First-principles data

Formula & Space group & Theory & Mean separation ⟨d⟩ between titanium and its 16 closest neighbors [Å] \\
\hline
Rh$_{4}$TiScGe$_{4}$ & Cmmm, no. 65 & r2SCAN & 3.146 \\